DFT results

HSE06+D3 gives Hf3ZrS8 (R-3m) (+1.2% uniaxial strain parallel to [1-100]) a unit-cell parameter a of 7.320 angstrom, a unit-cell parameter c of 18.37 angstrom, a crystallographic density D_x of 5.197 g cm⁻³, an average nearest-neighbour interatomic distance of 2.535 angstrom, a shortest S–neighbor distance in the first coordination shell of 2.532 angstrom and a d_max from S to its first coordination shell of 2.565 angstrom.